Calculated properties

- Ti2Rh in I4/mmm: rMS-RPBEl D(E) averaged from about 0.2 eV below to about 0.2 eV above EF 0.442 states/eV per atom, Fermi-surface average of vF 4.196 10⁵ m/s
- LaIrGe in P-6m2: DFT (PBEsol) D(E) averaged from about 0.2 eV below to about 0.2 eV above EF 0.923 states/eV per atom, Fermi-surface average of vF 3.255 10⁵ m/s, ħω_p (directional average) 4.001 eV, Drude plasma frequency for light polarized in the basal plane 4.177 eV, Drude plasma frequency for light polarized along c 3.622 eV, product of resistivity and electron mean free path, averaged over directions 13.19 10⁻¹⁶ Ω m²
- Zr2Co2Ag in Immm, in the Zr2Co2Cu lattice: DFT (PBEsol) D(E) averaged from about 0.2 eV below to about 0.2 eV above EF 0.857 states/eV per atom
- AgNi2VS4 in P-42m: PBEsol+SOC D(E) averaged from about 0.2 eV below to about 0.2 eV above EF 0.802 states/eV per atom, largest atomic spin magnetic moment 0.516 μ_B, magnitude of the largest atomic orbital magnetic moment 0.061 μ_B
- Ti2W in C2/m: DFT (r2SCAN) D(E) averaged from about 0.2 eV below to about 0.2 eV above EF 1.422 states/eV per atom
- SnGe in F-43m, (110) biaxial strain, ε∥ = -2.25%, ε⊥ = 0: DFT (r2SCAN) D(E) averaged from about 0.2 eV below to about 0.2 eV above EF 0.011 states/eV per atom, E_strain 13.80 meV atom⁻¹, mean biaxial stress (tension positive) -3.425 GPa
- V4GaGe in P4/mmm, (001) in-plane biaxial strain of -2%: hybrid DFT (HSE06) D(E) averaged from about 0.2 eV below to about 0.2 eV above EF 0.402 states/eV per atom, E_strain 12.47 meV atom⁻¹, mean biaxial stress (tension positive) -7.404 GPa
- InAl3BSb5 in R3m: DFT (PBEsol) D(E) averaged from about 0.2 eV below to about 0.2 eV above EF 0.049 states/eV per atom
- GeSiC in P3m1: DFT (r2SCAN) D(E) averaged from about 0.2 eV below to about 0.2 eV above EF 0.175 states/eV per atom, ħω_p (directional average) 4.028 eV, Drude plasma frequency for light polarized in the basal plane 4.282 eV, Drude plasma frequency for light polarized along c 3.464 eV, product of resistivity and electron mean free path, averaged over directions 22.68 10⁻¹⁶ Ω m², resistivity–mean free path product in the basal plane 20.96 10⁻¹⁶ Ω m²
- Ir3Al5 in P2/m: rev-vdW-DF2 D(E) averaged from about 0.2 eV below to about 0.2 eV above EF 0.307 states/eV per atom
- Zr3CuGa5 in P-62m: DFT (PBEsol) D(E) averaged from about 0.2 eV below to about 0.2 eV above EF 0.681 states/eV per atom, Voigt–Reuss–Hill shear modulus 53.82 GPa, Young's modulus E in the Hill approximation 140.8 GPa, C11 172.5 GPa, C12 92.09 GPa, C13 96.25 GPa
- WC-type MoN in P-6m2: DFT (r2SCAN) D(E) averaged from about 0.2 eV below to about 0.2 eV above EF 0.533 states/eV per atom, Fermi-surface average of vF 6.464 10⁵ m/s
- NiCuAs in F-43m: r2SCAN+rVV10 D(E) averaged from about 0.2 eV below to about 0.2 eV above EF 0.532 states/eV per atom, Fermi-surface average of vF 7.016 10⁵ m/s, ħω_p (directional average) 7.124 eV, product of resistivity and electron mean free path, averaged over directions 6.926 10⁻¹⁶ Ω m²
- IrPt3Rh4 in R-3m, at 3 GPa: r2SCAN+SOC D(E) averaged from about 0.2 eV below to about 0.2 eV above EF 1.410 states/eV per atom
- Er2PdAg in P4/mmm: DFT (r2SCAN) D(E) averaged from about 0.2 eV below to about 0.2 eV above EF 2.105 states/eV per atom, DOS spin polarization near EF -69.99 %, largest atomic spin magnetic moment 2.832 μ_B
- orthorhombic copper germanium selenide, (001) in-plane biaxial strain of -0.5%: r2SCAN+D3(BJ) D(E) averaged from about 0.2 eV below to about 0.2 eV above EF 0.122 states/eV per atom